Simulation summary

Mg14CdZnO16 [Pmmm], (010) surface, ending in Mg4O4 over Mg3ZnO4, from the bulk band edges
functional: HSE06
electron affinity: 0.6 eV

MgGa2V3O8 [C2/m], (001) surface, ending in Mg over Ga, from the bulk band edges
functional: r2SCAN
electron affinity: 3.2 eV

HfTi$_2$Pd$_4$Sb$_4$ (1 0 1) [I$\bar{4}$2m, No. 121], terminated by Sb over Pd, from the bulk band edges
functional: HSE06
electron affinity: 4.0 eV

C$_5$H$_{10}$ErNO$_8$ (1 0 $\bar{2}$) [P2$_1$, No. 4], terminated by H (out of HO) over H, O (out of 3 O), H$_2$N (out of H$_4$NO), a half-occupied layer of C, CH, H, H (out of CHO), O (out of HO$_2$), HO (out of HO$_2$), CO (out of CHO), a half-occupied layer of C, H$_2$O (out of H$_4$NO), 2 O (out of 3 O), Er, C, O (out of HO) and HO, from the bulk band edges
functional: r²SCAN+rVV10
remark: 4f levels left out
electron affinity: 1.6 eV

weberite-type La$_3$NbO$_7$ (1 0 0) [Pnma, No. 62], terminated by a half-occupied layer of O over LaNb, a half-occupied layer of O, La$_4$O$_6$ and 4 O, from the bulk band edges
functional: r2SCAN
electron affinity: 2.2 eV

Gd5Y3O12 [I212121], (011) surface, ending in O over GdO, from the bulk band edges
functional: r2SCAN
electron affinity: 0.9 eV

K$_3$Zr(SO$_4$)F$_5$·H$_2$O (0 1 0) [P2$_1$/c, No. 14], terminated by O (out of SO$_2$) over H, O, SO (out of SO$_2$), H, O, O, 2 K, F, K, ZrF$_2$, F, F, F, F, ZrF$_2$, K, F, 2 K, O, O, H and SO$_2$, from the bulk band edges
functional: HSE06
electron affinity: 1.2 eV

Bi$_2$InCrO$_6$ (1 0 $\bar{1}$) [P2$_1$/c, No. 14], terminated by O over O, from the bulk band edges
functional: r²SCAN+U
electron affinity: 3.1 eV

CdGa4Sb4Se [R3m], (01-120) surface, ending in CdGa4Sb4 over Se, from the bulk band edges
functional: HSE06
electron affinity: 4.1 eV

SrInAsO (11$\bar{2}$0) [P6$_3$mc, No. 186], terminated by SrInAsO over SrInAsO, from the bulk band edges
functional: r2SCAN
electron affinity: 3.0 eV

FeGa3 [P42/mnm], (100) surface, ending in 2 Ga over FeGa2, from the bulk band edges
functional: r2SCAN
electron affinity: 4.0 eV

Cu$_2$In$_2$Te$_3$S (1 1 0) [C2, No. 5], terminated by Cu over Te, from the bulk band edges
functional: HSE06
electron affinity: 4.4 eV

scheelite CaWO$_4$ (1 0 1), terminated by CaO over O, from the bulk band edges
functional: HSE06
electron affinity: 1.5 eV

Ba5Si2N6 [P212121], (021) surface, ending in 2 Ba over Ba, N, N and 2 Ba, from the bulk band edges
functional: r2SCAN
electron affinity: 0.3 eV

KScMo2O8 [P-3m1], (10-12) surface, ending in half a plane of O over half a plane of O and MoO2, from the bulk band edges
functional: HSE06
electron affinity: 3.6 eV

SrCa$_3$F$_8$ (2 2 1) [Pm$\bar{3}$m, No. 221], terminated by a half-occupied layer of F over SrCa, from the bulk band edges
functional: r2SCAN
electron affinity: 0.1 eV